First-principles data

[one-shot HSE06 on r²SCAN+rVV10 orbitals and geometries] free-standing ZrO₂ slab (parent phase: tetragonal P42/nmc, orientation: (110), cation layers: 6), symmetry-constrained bare 1×2 slab, indexed to a 3.6 × 3.6 × 5.2 Å cell (remark: not checked against measurements; keeps its phase only while its symmetry is held; the k-mesh can miss a band edge): electron affinity (from the bulk band edge, mean of both faces) = 3.33 eV
[r²SCAN+rVV10] free-standing (001) slab of antipolar orthorhombic (Pbca) Hf₀.₅Zr₀.₅O₂ with 6 cation layers, indexed on a 10.0 × 5.2 × 5.1 Å cell, Hf and Zr in alternate planes, in-plane lattice relaxed, with areas as cut, bare (remark: not checked against measurements; the k-mesh can miss a band edge): electron affinity (from the bulk band edge, mean of both faces) = 2.75 eV
[one-shot HSE06 on r²SCAN+rVV10 orbitals and geometries] slab model of the orthorhombic Pca21 HfO₂ (111) surface (free-standing, 5 cation layers), polar c axis, 45 Å² surface cell with 2 H₂O adsorbed per face and 1 H⁺ moved from the P+ face to the P− face (remark: not checked against measurements; sensitive to the arrangement of H; the k-mesh can miss a band edge): electron affinity (from the bulk band edge, polarization's positive face) = 0.70 eV, electron affinity (from the bulk band edge, polarization's negative face) = 1.03 eV